adsorbate-free cubic-phase TaN(100) with structural distortion, surface Ta atom (bonded to 5 N, and to Si of the adsorbate; 0.6 Å below the adsorbate-free surface's top heavy atom) beside reacted SiHCl3 (split into Cl2HSi (on Ta) and Cl (on Ta)), surface concentration Γ = 0.65 nm⁻²
functional: RPBE ΔSCF on r2SCAN+rVV10 geometries
remark: its lab check passed, but had no case like this; the thin slab distorts; the surface is metastable, as it has a lower form; the slab is probably too thin, so it may be 0.4 eV off; other products may be lower
XPS chemical shift of Ta 4f7/2 from the substrate component: -0.42 eV